Computed values

When Au₈Ge₂Bi [C2/m] is calculated with r2SCAN meta-GGA, the real part of the dielectric function at 633 nm is -15 and the Im(ε) at 633 nm is 21.
We ran r2SCAN meta-GGA on CuSc [Cmcm] and found that its real part of the dielectric function at 633 nm is -9.0 and its Im(ε) at 633 nm is 11.
We ran r2SCAN meta-GGA on FeMo₂ [I4/mcm] and found that its real part of the dielectric function at 633 nm is 3.6 and its Im(ε) at 633 nm is 36.
When Bi₂Pt₇PdAs₂ [I4/mmm] is calculated with r2SCAN meta-GGA, the real part of the dielectric function at 633 nm is -9.7 and the Im(ε) at 633 nm is 20.
We ran r2SCAN meta-GGA on InIrGe [P4/nmm] and found that its real part of the dielectric function at 633 nm is -4.4 and its Im(ε) at 633 nm is 8.3.
When GaZn₂Au₄Ca [R3̄m] is calculated with r2SCAN meta-GGA, the real part of the dielectric function at 633 nm is -12 and the Im(ε) at 633 nm is 18.
We ran r2SCAN meta-GGA on Ni₉Mg₃C₂P [P3̄m1] and found that its real part of the dielectric function at 633 nm is -5.6 and its Im(ε) at 633 nm is 15.
We ran r2SCAN meta-GGA on NdAuSb [P63/mmc] and found that its real part of the dielectric function at 633 nm is 9.2 and its Im(ε) at 633 nm is 22.
When SnAu₂Ca₂ [C2/c] is calculated with r2SCAN meta-GGA, the real part of the dielectric function at 633 nm is -7.4 and the Im(ε) at 633 nm is 17.
We ran r2SCAN meta-GGA on Al₂SrBaSi₂ [P3̄m1] and found that its real part of the dielectric function at 633 nm is 11 and its Im(ε) at 633 nm is 6.6.
When ThNi2Zn [R-3m] is calculated with r2SCAN meta-GGA, the real part of the dielectric function at 633 nm is -4.1 and the Im(ε) at 633 nm is 24.
When Ga₂PtPd₉ [P4/mmm] is calculated with r2SCAN meta-GGA, the real part of the dielectric function at 633 nm is -12 and the Im(ε) at 633 nm is 19.